First-principles data

InGaS3 [Cmc2_1, orthorhombic] / r2SCAN+rVV10 / magnetic moment 0.00 μB per atom
Hg2Zn3Te5 [P-4m2] / r2SCAN+rVV10 / magnetic moment 0.00 μB per atom
TaWMn4Al4Si8 [Cmmm, orthorhombic] / DFT (r2SCAN) / magnetic moment 0.00 μB per atom
chalcopyrite ZnGeSb2 [I-42d] / r2SCAN+D4 / magnetic moment 0.00 μB per atom
SrCaNd2Co4 [P3m1, trigonal] / DFT (r2SCAN) (remark: 4f moments left out) / magnetic moment 0.07 μB per atom
GaSb3O6 [P-1] / DFT (r2SCAN) / magnetic moment 0.00 μB per atom
Mg2WSe5 [P2_1/c, monoclinic] / r2SCAN+rVV10 / magnetic moment 0.00 μB per atom
Al2Ge2TeSe [R3m, rhombohedral] / r2SCAN+rVV10 / magnetic moment 0.00 μB per atom
AsTeSe2 [P1, triclinic] / r2SCAN+rVV10 / magnetic moment 0.00 μB per atom
MnZrO4 [I41md] / DFT (r2SCAN) / magnetic moment 0.00 μB per atom
Cs2CaTe2 [Ibam, orthorhombic] / DFT (r2SCAN) / magnetic moment 0.00 μB per atom
AlMo(BO3)2 [R-3, rhombohedral] / r2SCAN+U / magnetic moment 0.00 μB per atom
Al4GeC2 [P6_3/mmc, hexagonal] / DFT (r2SCAN) / magnetic moment 0.00 μB per atom
ZrWTe4 [P-6m2, hexagonal] / r2SCAN+rVV10 / magnetic moment 0.00 μB per atom
Ba3Zn2O5 [C2/m, monoclinic] / DFT (r2SCAN) / magnetic moment 0.00 μB per atom
LiMn2Pd3 [P2/m, monoclinic] / DFT (r2SCAN) / magnetic moment 0.00 μB per atom
FeNi2Bi [Amm2, orthorhombic] / r2SCAN+rVV10 (remark: the magnetic order is undecided) / magnetic moment 1.03 μB per atom
YCu5S4 [C2/c] / r2SCAN+rVV10 / magnetic moment 0.00 μB per atom
KZn2O2F [Cmc2_1, orthorhombic] / DFT (r2SCAN) / magnetic moment 0.00 μB per atom
KTiCd5 [P1, triclinic] / DFT (r2SCAN) / magnetic moment 0.00 μB per atom
TlLaCu6O8 [Fm-3m, cubic] / r2SCAN+U / magnetic moment 0.00 μB per atom
La2ZnNiS6 [P1, triclinic] / r2SCAN+rVV10 / magnetic moment 0.02 μB per atom
K36CrAg17Sb18 [P-1, triclinic] / DFT (r2SCAN) (remark: the magnetic order is undecided) / magnetic moment 0.07 μB per atom
CrFe7Be15Si [R3m] / DFT (r2SCAN) / magnetic moment 0.70 μB per atom
ScIn3O3 [P-3, trigonal] / DFT (r2SCAN) / magnetic moment 0.00 μB per atom
La2Fe3Si4 [Cmcm] / DFT (r2SCAN) / magnetic moment 0.00 μB per atom
Nb2Te [P4/nmm, tetragonal] / r2SCAN+rVV10 / magnetic moment 0.00 μB per atom
KCN [P4/mmm, tetragonal] / DFT (r2SCAN) / magnetic moment 0.00 μB per atom
Zr9VO20 [P1, triclinic] / hybrid DFT (HSE06) / magnetic moment 0.03 μB per atom
SbC2N2F5 [Cmcm, orthorhombic] / r2SCAN+rVV10 / magnetic moment 0.00 μB per atom
Ag2AlO(BO3) [P2_1, monoclinic] / DFT (r2SCAN) / magnetic moment 0.00 μB per atom
Si2Sb3 [C2/m, monoclinic] / r2SCAN+rVV10 / magnetic moment 0.00 μB per atom